r2SCAN gives La2Ti4O11 (space group P21) (gap: HSE06, wavelength: 589, thickness: 500) a calculated Kane energy EP of the lowest direct interband transition of 0.05 eV.
r2SCAN gives MgS2 (space group Pa-3) an E_f of -1.11 eV per atom.
r2SCAN with independent particles and HSE06's gap, at long wavelengths gives Nb2MgTl4O8 (space group C2/m) a long-wavelength birefringence in the independent-particle approximation of 0.019 and an independent-particle refractive index in the long-wavelength limit of 2.09.
r2SCAN predicts that GaCs2O2 (space group Ibam) (wavelength: 555, thickness: 200) has a redness (a*) of 14, a b* value of 14, a chroma C* of 20, a fraction of incident solar radiation absorbed by a flat surface of 75 %, a T_vis (daylight, 200 nm thick film) of 40 % and a width of the energy window where the principal components of Re ε differ in sign of 0.00 eV.
r2SCAN predicts that Li5AgTa2Te8 (space group I-4m2) has a calculated band gap Eg of 1.80 eV.
r2SCAN+rVV10 predicts that the (31-5) surface of Cd8Mg2Sb3As17 (space group C2) (remark: may be polar) has a surface energy γ of 0.66 J/m².
Measurements on BiI3 (R-3) find a density of 5.64 g/cm³ (293 K) and a cohesive energy of 1.62 eV per atom (heats of formation). r2SCAN+rVV10 gives rhombohedral BiI3 (space group R-3) a density of 5.70 g/cm^3, an E_compound − E_competing phases of -146 meV per atom and a cohesive energy of 2.24 eV per atom.
When MgTe (phase not stated) is measured, the formation enthalpy is -209.3 kJ/mol (298.15 K). HSE06+D3 gives zinc-blende magnesium telluride an E_f of -0.97 eV per atom.